Computed values

DFT-LDA predicts that Zr2AlC MAX phase in P63/mmc, No. 194 (compare: mixture) has a theoretical band gap in LDA of 0.00 eV.

r2SCAN meta-GGA gives Sc7WB24O48 in P1, No. 1 (remark: the magnetic order is undecided) a largest atomic moment of 1.45 μB, a magnetisation of 0.04 T and a lead of parallel spins over the best other order of 0.0 meV per magnetic atom.

r²SCAN+rVV10 predicts that wolframite-type ScTaO4 in P2/c has an electrons' distance to the next band at their edge of 0.02 eV, a holes' least distance to the next band, among the states near their edge of 0.00 eV, a hole mass in the lightest direction of 2.61 mₑ, a hole mass in the heaviest direction of 6.53 mₑ, a distance from the holes' edge to the other spin's of 0.00 eV and a holes' distance to the next band at their edge of 0.24 eV.

r²SCAN+D4 gives Pt3SnC32S16F48 in P-1, No. 2 (NSP calculation) a theoretical band gap of 0.65 eV.

RPA on RPBE's orbitals, for r²SCAN+rVV10's lowest face gives WC-type NbN in P-6m2 a surface energy by the RPA of 3.16 J/m².

r²SCAN+rVV10 gives RhAsSe in P213 a volume of 17.5 Å³/atom.

r2SCAN meta-GGA predicts that SrCaAg in C2/m has an energy of formation of -0.20 eV/atom.

RPA, on RPBE's structures predicts that a (0001)-oriented surface of Hf3TiIn2C2 in P3m1, No. 156 has an adsorption energy of CO in the RPA of -2.36 eV.

r2SCAN meta-GGA predicts that Pd3Ge2 in Cmcm has a density of 9.75 g/cm³, an energy above competing phases of 40 meV/atom, a cohesive energy of 4.45 eV/atom and a states at Fermi level of 0.29 per eV per atom.

HSE06 with spin-orbit coupling gives CdSn2As2 in R-3m, No. 166 a narrowing of HSE06's band gap by spin-orbit coupling of 0.00 eV.

r2SCAN meta-GGA gives SrMgO2 in P4/mmm, No. 123 a shear modulus of 76 GPa and a Young's modulus of 186 GPa.

r2SCAN meta-GGA predicts that TaPd6In in P4/mmm, No. 123 has an elongation of the equilibrium shape of 1, a flatness of the equilibrium shape of 1.21, a mean surface energy of the equilibrium shape of 1.715 J/m², a formation energy of a 5 nm particle of -0.325 eV per atom and a sphericity of the equilibrium shape of 0.94.

r2SCAN meta-GGA predicts that the (010) surface of BaPd2Bi2 in P21/m has a surface energy of 0.65 J/m2.

r2SCAN meta-GGA gives Nb7Pt in P4/mmm, No. 123 a density of 9.96 g/cm³, an energy above competing phases of 16 meV/atom, a cohesive energy of 6.55 eV/atom and a states at Fermi level of 0.65 per eV per atom.

r²SCAN+rVV10 predicts that a (101)-oriented surface of YNi2Ga in Pnma, No. 62 (NSP calculation) has a work function of 3.09 eV.

r2SCAN meta-GGA predicts that CaMn2Bi2 in P-3m1, No. 164 has a shear modulus of 23 GPa and a Young's modulus of 59 GPa.

r²SCAN+rVV10 gives Ca2WO5 in Pnma, No. 62 an energy of formation of -2.98 eV/atom.

r2SCAN meta-GGA predicts that the (11-2) surface of Nd5Ta2O12 in C2/m (remark: 4f levels left out) has an ionization energy of 2.60 eV.

r2SCAN meta-GGA gives a dilute S solute in ZrTi7N8 in Fm-3m, No. 225 a heat of solution of S on N's site of -0.54 eV, a heat of solution of S on N's site at saturation of 2.19 eV and a change of volume by one atom of S on N's site of 11.1 Å³.

derived from a search for surface states (r²SCAN) predicts that DyCuOSe in P4/nmm (remark: may differ on a face or cut of like energy; 4f levels left out) has a share of the crystal's semilocal gap that the face keeps of 75 %.

r2SCAN meta-GGA gives CaGe4O9 in P321, No. 150 a net moment of 0.00 μB/atom.

r²SCAN+rVV10 predicts that vanadium tribromide in R-3, No. 148 (remark: the magnetic order is undecided) has a largest atomic moment of 1.82 μB, a magnetisation of 0.00 T and a lead of parallel spins over the best other order of -1 meV per magnetic atom.

r2SCAN meta-GGA predicts that the (111) surface of TiSi26C27 in F-43m (remark: may be polar) has a surface energy of 3.86 J/m2.

r2SCAN meta-GGA predicts that a (100)-oriented surface of thulium orthovanadate in I41/amd, No. 141 has an adsorption energy of H on an anion of 0.21 eV.